First-principles data

silicon, point defect Be_i, charge +1, spin 1/2, about D3d symmetry, nucleus: Be with 6 Si at 2.29 to 2.30 Å, part of the defect and with the most spin by DD-PBE0 on HSE06 geometries -> ⁹Be isotropic hyperfine interaction constant a -12.9 MHz, ⁹Be dipolar HFC constant A_dip (A∥ = A_iso + 2A_dip) -3.62 MHz, beryllium-9 nuclear quadrupole coupling constant (NQCC) 0.33 MHz, spin density integrated over the atom's Voronoi cell 0.324 electrons
β-gallium oxide (C2/m), Al_Ga-Be_Ga associate, charge 0, spin 1/2, on the Ga site with 4 O at a mean 1.84 Å and the Ga site with 6 O at a mean 2.00 Å, about C1 symmetry, nucleus: Be with 3 O at 1.60 to 1.65 Å, part of the defect, 2.01 Å from the atom with the most spin by DD-PBE0 on HSE06 geometries -> ⁹Be isotropic hyperfine interaction constant a 1.92 MHz, ⁹Be dipolar HFC constant A_dip (A∥ = A_iso + 2A_dip) -0.99 MHz, beryllium-9 nuclear quadrupole coupling constant (NQCC) 1.39 MHz, spin density integrated over the atom's Voronoi cell -0.006 electrons
h-boron nitride (P63/mmc), Be_B-Be_B associate, at the measured lattice, charge +1, spin 3/2, about C1 symmetry, nucleus: Be with 3 N at 1.54 to 1.58 Å, part of the defect, 1.58 Å from the atom with the most spin by DD-PBE0 on HSE06 geometries -> ⁹Be isotropic hyperfine interaction constant a 2.26 MHz, ⁹Be dipolar HFC constant A_dip (A∥ = A_iso + 2A_dip) -0.57 MHz, beryllium-9 nuclear quadrupole coupling constant (NQCC) 2.41 MHz, spin density integrated over the atom's Voronoi cell 0.011 electrons